r²SCAN gives La₆CoHg₂ (Amm2, No. 38) a mass per unit volume of 7.98 g/cm³, a ΔE vs. competing phases of 40 meV atom⁻¹, a cohesive energy (E_coh) of 3.53 eV per atom and a density of states at the Fermi level of 0.74 per eV per atom.

HSE06 gives wurtzite-derived orthorhombic zinc tin nitride (Pna2₁, No. 33) a magnetic moment of 0.00 μB per atom.

r²SCAN gives Cu₂HfGa (P6₃/mmc, No. 194) a shear modulus μ of 68 GPa and a tensile modulus of 178 GPa.

r2SCAN+rVV10, for one domain at 0 K predicts that Cd₃MnTe₄ (Pmm2, No. 25) has an absolute c-axis piezoelectric strain coefficient d33 of 0.3 pC/N.

r2SCAN, for the best-conducting or the mean polarisation predicts that Ti6ON5 (C2/m) (wavelength: 633, thickness: 10) (remark: above a zero of ε1 at 3.25 eV that is too damped to count) has an Epl of the lowest plasmon mode (best-conducting or average polarization) of 12.44 eV.

r²SCAN gives the (100) surface of Sm2RhCu (P21/m) a WF of 2.65 eV.

r²SCAN predicts that Fe₃Ga₂ (R-3m, No. 166) has a formation energy per atom of -0.06 eV per atom.

r2SCAN+D4 gives Bi₄TeS₂ (R-3m, No. 166) a B0 of 36 GPa.

r²SCAN predicts that a (111)-oriented surface of L12 Mn₃Sb has a surface energy σ of 0.95 J/m2.

r²SCAN predicts that Bi2FeS4 (Pnma) has a site magnetic moment (max.) of 3.37 μB, a net magnetization of 0.00 T and a magnetic energy difference ΔE = E_other − EFM (lowest-energy other order) of -34 meV per magnetic atom.

DD-r2SCANH with spin-orbit coupling predicts that SrCaLaBiO6 (Pc) has a smallest vertical gap relative to the band gap Eg, both from DD-r2SCANH of 0.23 eV.

PBEsol predicts that WRh (Pmma, No. 51) has a magnetic moment of 0.00 μB per atom.

HSE06 predicts that Cd4ZnS5 (Cmc21) has a calculated band gap Eg of 2.37 eV.

r²SCAN gives CdZn₃Se₄ (P-43m, No. 215) a formation energy per atom of -0.81 eV per atom.

Boltzmann equation in r2SCAN+U predicts that VB2O4 (C2/c) has a relative contribution of phonon coherences to the lattice thermal conductivity at room temperature (BTE, r2SCAN+U) of 0.82 % and a mean phonon Γ/ω at room temperature (r2SCAN+U BTE) of 0.48 %.

r²SCAN predicts that Ti₂MnB₂ (P4/mbm, No. 127) has a shear modulus μ of 196 GPa and a tensile modulus of 462 GPa.

r²SCAN predicts that Ti₃CSe (Cmcm, No. 63) has a calculated band gap Eg of 0.00 eV.

r²SCAN predicts that yttrium hafnate pyrochlore has an atomic volume of 13.0 Å3/atom.

r²SCAN predicts that Al₂Hf₅N₃ (R-3m, No. 166) has a mass per unit volume of 11.09 g/cm³, a ΔE vs. competing phases of 33 meV atom⁻¹, a cohesive energy (E_coh) of 6.65 eV per atom and a density of states at the Fermi level of 0.34 per eV per atom.

r²SCAN gives Cu₂HgIn₂S₅ (Cm, No. 8) a magnetic moment of 0.00 μB per atom.

As measured, MgGeN2 (Pna21) has a density of 4.41 g/cm³ (X-ray density, X-ray powder diffraction). r2SCAN+rVV10 predicts that wurtzite-derived magnesium germanium nitride has a mass per unit volume of 4.44 g/cm³, a ΔE vs. competing phases of -258 meV atom⁻¹ and a cohesive energy (E_coh) of 4.66 eV per atom.

In the lab, In (I4/mmm) shows a shear modulus of 3.68 GPa (A6) and a Young's modulus of 10.79 GPa (tetragonal). PBEsol predicts that indium (In) (I4/mmm, No. 139) has a shear modulus μ of 9 GPa and a tensile modulus of 24 GPa.

r²SCAN predicts that the (01-1) surface of YWN2 (P-1) has a VBM depth below vacuum of 2.22 eV.

r²SCAN predicts that VS (P63/mmc) has a B0 of 97 GPa.